Computed values

Compound, Space group, Case, Method, Remark, Result
F on O's site in amorphous In-Ga-Zn oxide (In:Ga:Zn = 1:4:1), -, "at an O site originally bonded to Ga at 1.87 Å, Ga at 2.10 Å, In at 2.18 Å", DFT (r2SCAN), a learned potential made the glass; not checked against measurements; one site in one model, "Fermi level, counted upwards from the conduction band minimum, at which the ion takes two electrons and parts into a neutral O vacancy and a distant ion (charge +1) 1.11 eV"
bare β-Ga2O3(010), -, "Si atom (in Cl2Si; bonded to 2 Cl, and to 2 O of the surface) of reacted SiCl4 (split into Cl2Si (on O) and 2 × Cl (on Ga)), coverage 0.73 per nm²", HSE06 ΔSCF on r²SCAN+rVV10 geometries, "not checked against measurements; the surface is metastable, as it has a lower form; other products may be lower", XPS chemical shift of Si 2p3/2 vs. Si bonded to 4 Cl in SiCl4(g) -1.50 eV
Si3N4 on the polar faces of GaN, -, N atom (bonded to 3 Ga at 1.86 to 1.91 Å; 2.9 Å from the defect's centre; 1.0 Å into the GaN from the interface at the N face (000-1) of GaN) at an N vacancy (charge -1; 3.3 Å into the GaN from the interface at the N face (000-1) of GaN) in a stack, HSE06 ΔSCF, atoms' shifts narrowly missed their lab check; one small model of the interface, N 1s core-level shift relative to the same atom in the defect-free structure -0.51 eV
Pt2Al3, P-3m1, "free-standing 0.44 nm diameter [10-10] nanowire, 7 atoms per repeat, as Al4Pt3", RPBE on rescaled r²SCAN geometries, not checked against measurements; partly reconstructed from the ideal cut, "per-atom excess energy E_exc vs. bulk (0 K, extra atoms vs. Pt metal) 1.174 eV per atom; E_excess/A_nominal at 0 K (surplus atoms vs. metallic Pt) 1.27 J m-2"
GaN(0001) with 0.75 ML F (relative to top-layer Ga), -, "ligand transfer F* + Hhfac → hfac* + HF, which hands hfac to a top Ga atom (originally bonded to 3 N and 3 F), 1.40 nm^2 surface supercell", ωB97M-V//r²SCAN+rVV10, not checked against measurements; the polar slab has an unscreened field, "net reaction energy including product desorption, relative to the separated reactants, for the lowest-energy surface form found -1.50 eV"
In2O3 in the amorphous phase, -, "O atom (bonded to 3 In; 2.65 Å from the defect) at an O vacancy with one H 3.8 Å away (charge -1; as H on metal; the missing O was bonded to 3 In; the metals nearest to the vacant site are In at 1.8 Å, In at 1.9 Å, In at 2.2 Å, In at 3.5 Å and In at 3.5 Å)", DFT (r2SCAN), "not checked against measurements; a learned potential made the glass; it may ionize in a larger cell; metals trap two of the electrons, and in HSE06 such forms are almost never as stable as charge +1; without the cell's charged background, about 0.2 eV higher per unit of positive charge; with the core hole its sign may differ", initial-state O 1s core-level binding energy shift relative to the O average in the defect-free film -0.07 eV; initial-state O 1s core-level shift (CLS) from the same atom's binding energy in the pristine structure 0.07 eV
Sb_1 on clean RuO2(110), -, no reaction with the surface, r²SCAN+rVV10, this method missed its lab check; the slab's magnetism may be an artefact, "atomic binding energy to the surface, referenced to the atom in vacuum (positive if bound) 2.90 eV"
monoclinic ZrO2, -, Cu atom occupying a Zr lattice site (Cu_Zr), DFT (r2SCAN), this charge state isn't settled, "nearest-neighbour distance dNN of Cu (neighbour: O), charge +3 1.79 Å; Cu displacement from the ideal lattice site, charge state +3 0.89 Å"
electron-attachment-induced ligand dissociation of gaseous MoO2Cl2(thf) into MoO2Cl2⁻ and THF, -, thf: tetrahydrofuran, B2GP-PLYP-D3(BJ)//ωB97X-D3(BJ), not checked against measurements, thermochemical threshold at 0 K -1.72 eV
wurtzite AlN, P63mc, "Re on Al's site, net spin 4 μB at charge 0 and 5 μB at charge -1, in a metastable form at charge 0", hybrid DFT (HSE06), such values missed their lab check, emission FWHM at 0 K for electron capture in charge state 0 0.46 eV; emission linewidth at 0 K for hole capture by the -1 charge state 0.46 eV
InGaZnO4 in the amorphous phase, -, "O atom (bonded to 3 In and 1 Zn; 2.53 Å from the defect) at an O vacancy with one H 3.4 Å away (charge -1; as H on metal; the missing O was bonded to 3 In and 1 Ga; the metals nearest to the vacant site are Ga at 1.5 Å, Zn at 1.9 Å, Ga at 2.2 Å, Zn at 3.2 Å and Ga at 3.3 Å)", DFT (r2SCAN), "such values missed their lab check; a learned potential made the glass; metals trap two of the electrons, and in HSE06 such forms are almost never as stable as charge +1", ¹⁷O C_Q 3.06 MHz; asymmetry parameter of the nuclear quadrupole interaction 0.60
gaseous SeHPh, -, name: hydrido(phenyl)selenium, binary-encounter-Bethe (BEB) theory on G0W0 levels//ωB97X-D3(BJ), not checked against measurements, ⟨σ_ion v⟩ for Maxwellian electrons at kT_e = 2 eV 8.6e-16 m³/s; ⟨σ_ion v⟩ for Maxwellian electrons at kT_e = 3 eV 5.7e-15 m³/s; ⟨σ_ion v⟩ for Maxwellian electrons at kT_e = 5 eV 3.1e-14 m³/s; ⟨σ_ion v⟩ for Maxwellian electrons at kT_e = 10 eV 1.4e-13 m³/s
clean InN(000-1) with a 2×2 In-adatom reconstruction, -, "reaction C3H8(g) → CH(CH3)2* + H* (dissociative adsorption; CH(CH3)2 goes to the In adatom and H to the N rest atom) at an adatom and the nearest rest atom (bare In and bare N), periodic surface cell, 1.30 nm²", transition-state theory on r²SCAN+rVV10, this method missed its lab check on barriers; a spin crossing wasn't calculated, "log10 of the reaction rate per free site in s⁻¹ from the gas at 1 Torr and 400 °C 3.6; log10 of the reaction rate per free site in s⁻¹ from the gas at 1 Torr and 550 °C 3.5; log10 of the reaction rate per free site in s⁻¹ from the gas at 1 Torr and 700 °C 3.5; log₁₀ of the first-order rate constant for reaction from the adsorbed state, in s⁻¹, at 400 °C 11.3; log₁₀ of the first-order rate constant for reaction from the adsorbed state, in s⁻¹, at 550 °C 11.7; log₁₀ of the first-order rate constant for reaction from the adsorbed state, in s⁻¹, at 700 °C 11.9"
O vacancy plus S close to the interface between Al2O3 and the (0001) face of GaN, -, depth 0.8 Å in a-Al2O3 from interface 1 with the Ga face (0001) of GaN, hybrid DFT (HSE06), one site in one model; includes a wider rearrangement of the stack; this method missed its lab check, thermodynamic charge transition level ε(+2/0) referenced to the GaN valence band maximum 0.71 eV
"Si(111), with one H on each top Si atom", -, "etch step Br2(g) → Br (on a further Si) + Br (on a further Si), with the surface's Si-Si parted, and Si-H formed (the first reaction of Br2 near the Ge-Si back bond of (*Si)GeBr3), 1.15 nm² cell", RPBE//r²SCAN+rVV10, not checked against measurements, E_ads of the reactant (negative if bound) 0.12 eV; ΔE (separated reactants → product) 0.83 eV
a-In-Ga-O (cation ratio In:Ga = 3:1), -, "11 O atoms (those within 4 Å of the defect) at an O vacancy (charge +2; the missing O was bonded to 2 In and 1 Ga; nearest metals Ga at 2.3 Å, In at 2.5 Å, In at 2.5 Å, Ga at 2.6 Å and In at 2.9 Å)", DFT (r2SCAN), "not checked against measurements; a learned potential made the glass; without the cell's charged background, about 0.2 eV higher per unit of positive charge", "average O 1s XPS binding-energy shift (initial-state approximation, referenced to the same atoms without the defect) 0.26 eV"